Computed values

Compound & Symmetry & Functional & Remark & Result \\
\hline
Tm$_3$InO & Pm$\bar{3}$m & r2SCAN+rVV10 & 4f moments left out & total magnetic moment per atom 0.00 μ_B/atom \\
Ba$_4$SbCl$_5$ & Immm & HSEsol & - & computed direct band gap 1.84 eV; computed band gap with SOC 1.75 eV; mass density 3.82 g/cc; ΔE vs. competing phases 60 meV atom⁻¹ \\